r2SCAN+rVV10 with HSE06 band edges gives a film of P6$_3$/mmc Cd(10$\bar{1}$1) on F$\bar{4}$3m CdS(110) (remark: this method failed a lab check: a barrier's change between two metals on one substrate) a φ$_{Bn}$ of 0.301 eV and a φ$_{Bp}$ of 1.81 eV.

r2SCAN+rVV10 gives Pm$\bar{3}$n Nb$_3$Sn(111)/R$\bar{3}$m Sb$_2$Te$_2$Se(0001) a minimum distance across the interface d$_{min}$ of 2.80 Å and an interface dipole Δ of -1.12 eV.

In experiments on Au on GaS, the Schottky barrier for holes is 0.75 eV. r2SCAN+rVV10 with HSE06 band edges predicts that a film of Fm$\bar{3}$m Au(111) on P6$_3$/mmc GaS(0001) (remark: this method failed a lab check: a barrier's change between two metals on one substrate) has a φ$_{Bn}$ of 0.587 eV and a φ$_{Bp}$ of 1.69 eV.

r2SCAN+rVV10 predicts that Fm$\bar{3}$m Pt(100)/F$\bar{4}$3m GaN(100), lattice match 2 (remark: this method failed a lab check: work of separation) has a work of separation of 4.47 J/m2.

r2SCAN+rVV10 with HSE06 band edges gives HfO₂ (001) (P4₂/nmc) covered by K₂PtCl₆ (100) (Fm-3m) a valence band lineup (K$_2$PtCl$_6$ measured from HfO$_2$) of 0.884 eV and a conduction band lineup (K$_2$PtCl$_6$ measured from HfO$_2$) of -2.50 eV.

r2SCAN+rVV10 with HSE06 band edges predicts that Fdd2 PdF$_4$(100) with a Cmc2$_1$ Ca$_3$Ti$_2$O$_7$(110) overlayer has a valence band lineup (Ca$_3$Ti$_2$O$_7$ measured from PdF$_4$) of 1.30 eV and a conduction band lineup (Ca$_3$Ti$_2$O$_7$ measured from PdF$_4$) of 2.38 eV.

r2SCAN+rVV10 predicts that P6$_3$mc InN(10$\bar{1}$0)/I$\bar{4}$2m Cu$_2$HgGeS$_4$(001) has a work of separation of 1.15 J/m2, a minimum distance across the interface d$_{min}$ of 1.89 Å and an interface dipole Δ of -0.0131 eV.

r2SCAN+rVV10 gives Fm$\bar{3}$m GeTe(100)/I$\bar{4}$2m Cu$_2$HgSiTe$_4$(001) a work of separation of 0.507 J/m2, a minimum distance across the interface d$_{min}$ of 2.53 Å and an interface dipole Δ of -0.0544 eV.

r2SCAN+rVV10 with HSE06 band edges gives Cmce Ba$_2$PdF$_6$(100) with a Fm$\bar{3}$m MgO(100) overlayer a valence band lineup (MgO measured from Ba$_2$PdF$_6$) of 1.13 eV and a conduction band lineup (MgO measured from Ba$_2$PdF$_6$) of 3.80 eV.

r2SCAN+rVV10 predicts that Pt(111) on HfO2(−111) (baddeleyite structure) has an interfacial distance of 1.66 Å.

r2SCAN+rVV10 with HSE06 band edges predicts that the Hf(0001)/rock salt-structured LiCl(001) interface has a φ$_{Bn}$ of 3.11 eV.

r2SCAN predicts that GdSi2 on Ge(111) has an interfacial energy of -0.244 J/m2.

r2SCAN+rVV10 with HSE06 band edges gives Fm-3m Cu(100) on Pnma Sr2Si(001) (remark: this method failed a lab check: a barrier's change between two metals on one substrate) a φ$_{Bn}$ of 0.269 eV and a φ$_{Bp}$ of 0.523 eV.

r2SCAN+rVV10 with HSE06 band edges gives Pmc21 AlGaN2(010) [wurtzite (10-10)] on Pnma LaYO3(110) a valence band lineup (AlGaN$_2$ measured from LaYO$_3$) of 0.835 eV and a conduction band lineup (AlGaN$_2$ measured from LaYO$_3$) of -1.13 eV.

r2SCAN+rVV10 with HSE06 band edges gives Pnma K$_2$SO$_4$(001) with a P4$_2$/mnm MgF$_2$(100) overlayer a valence band lineup (MgF$_2$ measured from K$_2$SO$_4$) of -2.35 eV and a conduction band lineup (MgF$_2$ measured from K$_2$SO$_4$) of -0.304 eV.

r2SCAN gives Ga$_2$Si$_2$O$_7$ [C2/c] a modulus of elasticity in shear of 72 GPa and an elastic modulus (E) of 182 GPa.

r2SCAN+rVV10 gives P6$_3$/mmc Mo$_2$GaC(0001)/P$\bar{6}$m2 WN(0001), lattice match 3 a work of separation of 6.65 J/m2, a minimum distance across the interface d$_{min}$ of 2.53 Å and a contact potential difference Φ(Mo$_2$GaC) − Φ(WN) of -0.437 eV.

r2SCAN+rVV10 with HSE06 band edges gives P6$_3$mc CdSe(10$\bar{1}$0) with a P2/c InNbO$_4$(11$\bar{1}$) overlayer a valence band lineup (InNbO$_4$ measured from CdSe) of -2.21 eV and a conduction band lineup (InNbO$_4$ measured from CdSe) of 1.21 eV.

r2SCAN with hybrid band edges gives amorphous Zr0.8Sc0.2O1.9 on 4H-SiC (remark: a learned potential made the glass; this method failed a lab check: barrier for electrons) an electron injection barrier of 0.455 eV.

r2SCAN+rVV10 with HSE06 band edges predicts that R$\bar{3}$m KErTe$_2$(0001) with a F$\bar{4}$3m InAs(111)A overlayer, lattice match 2 (remark: 4f levels left out) has a valence band lineup (InAs measured from KErTe$_2$) of -0.0204 eV and a conduction band lineup (InAs measured from KErTe$_2$) of -1.38 eV.

r2SCAN+rVV10 with HSE06 band edges predicts that a film of P6$_3$/mmc Be(0001) on P4$_2$/mnm MgF$_2$(100) (remark: this method failed a lab check: a barrier's change between two metals on one substrate) has a φ$_{Bn}$ of 2.73 eV and a φ$_{Bp}$ of 6.90 eV.

r2SCAN+rVV10 predicts that the Cu(111)/orthorhombic perovskite-structured SrHfO$_3$(001) interface (remark: this method failed a lab check: a work of adhesion's change between two substrates) has a work of separation of 1.17 J/m2, a work of adhesion (capped at twice the metal surface energy) of 1.17 J/m2 and a θ$_c$ of 112 °.

r2SCAN+rVV10 with HSE06 band edges gives a film of P6/mmm YB$_2$(11$\bar{2}$0) on C2/c Ta$_2$O$_5$(110) (remark: this method failed a lab check: a barrier's change between two metals on one substrate) a φ$_{Bn}$ of 0.758 eV and a φ$_{Bp}$ of 3.93 eV.

r2SCAN+rVV10 predicts that P63/mmc C(0001) on P63/mmc LiO(0001) has a minimum distance across the interface d$_{min}$ of 2.50 Å and an interface dipole Δ of 0.825 eV.